First-principles data

crystal, space group, system, method, result
Mg₂O₄V, Fd3̄m, -, GAM, density of states within about 0.4 eV of the Fermi level 0.369 states/eV per atom; spin polarisation near the Fermi level 100 %; largest spin moment on one atom 1.057 μB
L12 Rh₃Ta, -, -, rSCAN, density of states within about 0.4 eV of the Fermi level 0.567 states/eV per atom
Cu₂Pt₉Ta, P4/mmm, "neutral copper vacancy (V_Cu), 24-atom cell", SOGGA, density of states within about 0.4 eV of the Fermi level 0.892 states/eV per atom
In₅Pt, P2₁/m, "(100) slab, 8.3 Å film", GGA-PBEsol, density of states within about 0.4 eV of the Fermi level 0.476 states/eV per atom